Simulation summary

(101) surface of α-cristobalite SiO2 with a single-silanol density of 4.9 nm⁻², etch step (*O)3Si(SH) + HCl(g) → (*O)3SiCl + H2S(g) (HCl replacing SH), in-plane cell area of 1.63 nm²
functional: RPBE//r2SCAN+rVV10
remark: not checked against measurements
adsorption energy before reaction (negative if bound): -0.13 eV

otherwise H-saturated Si(001)(2×1) containing rebonded SB steps, reaction SiH3Cl(g) → SiH2Cl* + H* (dissociative adsorption) at the two atoms of the upper terrace's last dimer (bare Si and bare Si), surface supercell of 4.73 nm²
functional: rev-vdW-DF2//r2SCAN+rVV10
remark: not checked against measurements
adsorption energy before reaction (negative if bound): -0.31 eV
reaction energy (from the separated reactants to the product): -2.10 eV

clean Ge(111)-2×2 with adatoms, reaction GeH3SiH3(g) → GeH2SiH3* + H* (dissociative adsorption; GeH2SiH3 goes to the Ge rest atom and H to the Ge adatom) at an adatom and the nearest rest atom (bare Ge and bare Ge), 1.66 nm² cell
functional: rev-vdW-DF2//r2SCAN+rVV10
remark: not checked against measurements
adsorption energy before reaction (negative if bound): -0.36 eV
reaction energy (from the separated reactants to the product): -0.90 eV